Calculated properties

Q: What does HSE give for ordered Rb0.5K1.5PdP [Pm]?
A: The calculated band gap is 0.00 eV.

Task: estimate the HSE result for YTe2 [P4/nmm].
Answer: calculated band gap 0.00 eV

Q: What does HSE give for PaGeS4 [I41/amd]?
A: The calculated band gap is 0.00 eV.

Q: What does r²SCAN give for PbS3O10 [Pbcn]?
A: The calculated band gap is 5.60 eV.

Q: What does r2SCAN+rVV10 give for Cu3InTiTe4 [P21/m]?
A: The calculated band gap is 0.53 eV.

Task: estimate the r²SCAN result for Hf2Pt3Au [P4mm].
Answer: calculated band gap 0.00 eV

Q: What does HSE give for Gd2SCl4 [C2/c]?
A: The calculated band gap is 4.67 eV.

Q: What does HSE give for Co2RhIr [P4mm]?
A: The calculated band gap is 0.00 eV.

Q: What does r²SCAN give for YPd3Cu2 [P6/mmm]?
A: The calculated band gap is 0.00 eV.

Task: estimate the r2SCAN+rVV10 result for BaErAgTe3 [Cmcm] (remark: 4f levels left out).
Answer: calculated band gap 0.98 eV

Q: What does HSE give for C15H14Cl2FNO3 [P-1]?
A: The calculated band gap is 4.28 eV.

Task: estimate the GW (G0W0 from r2SCAN) result for Ag2SiS3 [P21/c].
Answer: calculated band gap 2.63 eV